## MgBeTe2 in Pmn21
r²SCAN+rVV10 results
C11: 78.7 GPa
C12: 21.5 GPa
C13: 32.0 GPa
C22: 89.0 GPa
C23: 42.7 GPa
C33: 68.2 GPa

## Mg(NO3)3 in Cc
r2SCAN meta-GGA results
⟨q_Bader⟩(Mg): 1.79 e
⟨q_Bader⟩(N): 0.95 e
⟨q_Bader⟩(O): -0.52 e